Calculated properties

GGA-PBEsol gives VZrS4 (I-4) an atomic volume of 24 Å³/atom. rVV10 gives gallium(III) sulfide (Ga2S3) (Cm) (remark: doubtful) a directionally averaged hole effective mass (harmonic mean) of 1.094 m₀. PET-OMAD-S (machine-learned potential) gives Ti3TaNb2GeSi2 (Imm2) an E_f of -0.7 eV/atom. r²SCAN predicts that ordered Sr0.5Ca0.5Te2 (P4/nbm) has an atomic volume of 33 Å³/atom. MACE-MPA-0 (machine-learned potential) gives TaTi2 (P63/mmc) (remark: doubtful: it relaxed to a cell whose proportions differ from the given one's by over 8%) an E_f of 0.2 eV/atom. GGA-PBEsol predicts that BaFeMnP2 (I-4m2) has a magnetic moment of 0.2 μ_B/atom. GGA-PBEsol gives monoclinic copper germanium sulfide (Cc) (+2.25% [001]/[010] shear strain) an elastic strain energy of 1.075 meV per atom and a shear stress component of 0.852 GPa. GW (G0W0 from PBE) gives Cd3Mg3SSe5 (P3m1) a calculated band gap of 2.3 eV. GGA-PBEsol predicts that ZrCrSb (Pnma) has an atomic volume of 19 Å³/atom. MACE-MPA-0 (machine-learned potential) gives WMoRu5Ir (P1) an atomic volume of 15 Å³/atom. r²SCAN gives CrV2Te4 (Cm) a magnetic moment of 0.3 μ_B/atom. GGA-PBEsol gives ordered Li3Pb2Ta0.5Nb0.5N4 (C2) an energy at which optical absorption first reaches 10 per micrometre of 2.284 eV, a R at 589 nm of 33.07 %, a n at 589 nm of 3.689, a n at 193 nm of 1.719 and a k at 193 nm of 2.157. GGA-PBEsol predicts that ordered HgS0.25Se0.5Te0.25 (P4mm) (remark: without LO-TO splitting) has a highest phonon wavenumber at q = 0 (without LO–TO splitting) of 195 cm^-1. GGA-PBEsol gives zirconium disulfide (ZrS2) (Pca21) an atomic volume of 19 Å³/atom. PET-OMat-S (machine-learned potential) gives CdAl4P4Se (R3m) a wavenumber of the lowest-lying optical phonon at the Brillouin zone centre (negative if imaginary) of 19.01 cm^-1. TM gives Nb4GaC3 (P63/mmc) an electronic density of states near the Fermi level (within about 0.4 eV) of 0.314 states/eV per atom.